DFT results

compound	symmetry	system	theory	remark	result
LiSbSeTe	-	freestanding sheet	DFT (PBEsol)	-	mean distance to the nearest neighbour 2.694 Å; height between the outermost atoms 9.039 Å; lattice constant a 4.173 Å; lattice constant b 4.183 Å; mean distance from the Li site to its 6 nearest neighbours 2.961 Å
W4Se7Te	P3m1	+3% biaxial strain in the (0001) plane, other dimensions held	PBE+D3(BJ)	-	mean distance to the nearest neighbour 2.574 Å; shortest distance from W to its first shell of neighbours 2.553 Å; longest distance from W to its first shell of neighbours 2.720 Å
CSi3	P3m1	+1% equibiaxial strain in (0001), other strain components zero	DFT (r2SCAN)	-	mean distance to the nearest neighbour 2.033 Å; shortest distance from Si to its first shell of neighbours 1.910 Å; longest distance from Si to its first shell of neighbours 2.356 Å
Zn3SSeTe	P3m1	+1.5% equibiaxial strain in (0001), other strain components zero	DFT (PBE)	-	mean distance to the nearest neighbour 2.476 Å; shortest distance from Zn to its first shell of neighbours 2.359 Å; longest distance from Zn to its first shell of neighbours 2.676 Å
Mo2Se3Te	P3m1	+2.4% equibiaxial strain in (0001), other strain components zero	PBE+D3(BJ)	-	mean distance to the nearest neighbour 2.580 Å; shortest distance from Te to its first shell of neighbours 2.714 Å; longest distance from Te to its first shell of neighbours 2.715 Å
CdS	P63mc	on the lattice of CdSe	DFT (PBE)	-	mean distance to the nearest neighbour 2.683 Å; mean distance from the S site to its 4 nearest neighbours 2.686 Å
zirconium molybdenum cobalt silicide ZrMoCoSi2	I-4m2	+1% equibiaxial strain in (001), other strain components zero	DFT (PBEsol)	-	mean distance to the nearest neighbour 2.475 Å; shortest distance from Zr to its first shell of neighbours 2.915 Å; longest distance from Zr to its first shell of neighbours 3.257 Å
Zn-Pb compound ZnPb	P-6m2	at the lattice parameters of CdPb	DFT (PBEsol)	-	mean distance to the nearest neighbour 3.282 Å; mean distance from the Zn site to its 12 nearest neighbours 3.331 Å
lanthanum gold antimonide La2Au3Sb	Pmm2	+1% equibiaxial strain in (001), other strain components zero	DFT (PBE)	-	mean distance to the nearest neighbour 2.952 Å; shortest distance from Sb to its first shell of neighbours 2.764 Å; longest distance from Sb to its first shell of neighbours 2.795 Å
tungsten molybdenum selenide W3MoSe8	P-6m2	at the lattice parameters of W3MoS8	rev-vdW-DF2	-	mean distance to the nearest neighbour 2.509 Å; mean distance from the Se site to its 3 nearest neighbours 2.509 Å
PtNiGeSi	Pmn21	+3% uniaxial strain along [010], other dimensions held	DFT (PBE)	-	mean distance to the nearest neighbour 2.441 Å; shortest distance from Ni to its first shell of neighbours 2.397 Å; longest distance from Ni to its first shell of neighbours 3.177 Å
cadmium manganese telluride CdMn3Te4	P-3m1	+3% uniaxial deformation along [11-20], cell otherwise fixed	DFT (PBE)	not the ground state	mean distance to the nearest neighbour 2.896 Å; shortest distance from Mn to its first shell of neighbours 2.856 Å; longest distance from Mn to its first shell of neighbours 2.967 Å
NbMoSe4	-	sheet, -1.6% biaxial strain in its plane	DFT (PBEsol)	-	mean distance to the nearest neighbour 2.531 Å; height between the outermost atoms 3.437 Å; shortest distance from Mo to its first shell of neighbours 2.522 Å; longest distance from Mo to its first shell of neighbours 2.532 Å
Ag2ClBr	Imma	+3.6% biaxial strain in the (001) plane, other dimensions held	DFT (PBE)	-	mean distance to the nearest neighbour 2.905 Å; shortest distance from Ag to its first shell of neighbours 2.876 Å; longest distance from Ag to its first shell of neighbours 2.987 Å
ruthenium cobalt silicide RuCo3Si4	R3	+4.5% shear, axes [0001] and [1-100]	DFT (PBEsol)	-	mean distance to the nearest neighbour 2.299 Å; shortest distance from Si to its first shell of neighbours 2.268 Å; longest distance from Si to its first shell of neighbours 2.936 Å
copper indium aluminum oxide Cu3In2AlO6	C2/m	+4.5% uniaxial deformation along [001], cell otherwise fixed	DFT (PBE)	-	mean distance to the nearest neighbour 1.971 Å; shortest distance from In to its first shell of neighbours 2.211 Å; longest distance from In to its first shell of neighbours 2.258 Å